First-principles data

Compound & Case & Method & Remark & Result \\
\hline
monolayer SnSSe on monolayer SnS₂, Se-Sn-S from the bottom, in the stacking halfway between AbC AbC and AbC BcA & sites lettered from the bottom, anions in capitals, strained to a common lattice & rev-vdW-DF2 & not checked against measurements; sensitive to the choice of valence shells & relative stacking energy (AbC AbC taken as zero) 26.54 meV per unit cell; perpendicular distance between facing atomic planes of neighbouring layers 3.151 Å \\
MgBr₂-on-SnSe₂ parallel bilayer in the intermediate stacking midway between AbC AbC and AbC BcA & sites lettered from the bottom, anions in capitals, strained to a common lattice & DFT (LDA) & not checked against measurements & relative stacking energy (AbC AbC taken as zero) 14.90 meV per unit cell; perpendicular distance between facing atomic planes of neighbouring layers 3.221 Å; electrostatic potential difference (vacuum above minus vacuum below) 142.2 mV \\